Formula & Case & Functional & Remark & Result \\
\hline
HCN adsorbed on the mixed aluminum/cobalt-terminated (110) face of CoAl already covered with 2.2 iodine atoms per square nanometer & 0.91 nm² cell & rev-vdW-DF2 & - & Bader charge on the adsorbate (net) -1.36 e; change in work function due to adsorption -0.24 eV; highest harmonic wavenumber of the adsorbate 2983 cm⁻¹ \\
acetic acid adsorbed on fluorinated α-Al2O3(1-102), with 8.2 terminal F and 8.2 bridging F per nm² & coverage 0.82 per nm², intact & r2SCAN+rVV10 & the surface is metastable, as it has a lower form; a bond of the surface opens & Bader charge on the adsorbate (net, positive for electron loss) 0.05 e; vacuum energy level shift on adsorption -2.05 eV \\
N atom adsorbed on the mixed Al/Sc-terminated Al$_3$Sc(111) surface with 12.1 N/nm² preadsorbed & 1.16 nm² cell & rev-vdW-DF2 & the surface itself rearranges; the layer rearranges into a lower form than its reference; the layer has a lower arrangement that the search missed; may include a further rebuilding of the surface & Bader charge on the adsorbate (net) -2.15 e; change in work function due to adsorption 0.05 eV; highest harmonic wavenumber of the adsorbate 714 cm⁻¹ \\
SiMe3(NHSiMe3) adsorbed on bare Pd(111) & coverage 0.95 per nm², intact & r2SCAN+rVV10 & - & Bader charge on the adsorbate (net, positive for electron loss) 0.03 e; adsorbate-induced work function change -0.74 eV \\
Si$_3$H$_8$/PtSi(011) (b < a < c setting, Si-terminated) with 15.8 Si/nm² preadsorbed & 1.58 nm² cell & rev-vdW-DF2 & the search may have missed a lower arrangement of the layer & Bader charge on the adsorbate (net) -0.05 e; change in work function due to adsorption -0.06 eV; highest harmonic wavenumber of the adsorbate 2151 cm⁻¹ \\
trisilylamine adsorbed on Ge(100)-(2×1), with one OH and one H on each dimer, and every OH on the same side of the row & coverage 0.78 per nm², intact & r2SCAN+rVV10 & at best metastable, as a reacted form is lower in r2SCAN+rVV10 & Bader charge on the adsorbate (net, positive for electron loss) 0.01 e; vacuum energy level shift on adsorption 0.02 eV \\
CoCp(CO)2 adsorbed on α-cristobalite SiO2(101) with 4.9 F per nm² & coverage 0.61 per nm², intact & r2SCAN+rVV10 & - & Bader charge on the adsorbate (net, positive for electron loss) 0.02 e; vacuum energy level shift on adsorption -0.52 eV \\
SiH$_2$Cl$_2$ adsorbed on (112)-oriented, Si-terminated tetragonal WSi$_2$ after predeposition of 14.5 Si atoms per nm² & 1.24 nm² cell & rev-vdW-DF2 & the surface itself rearranges; the layer rearranges into a lower form than its reference; an adsorbed state may be short-lived; the search may have missed a lower arrangement of the layer & Bader charge on the adsorbate (net) -0.05 e; change in work function due to adsorption 0.14 eV; highest harmonic wavenumber of the adsorbate 2206 cm⁻¹ \\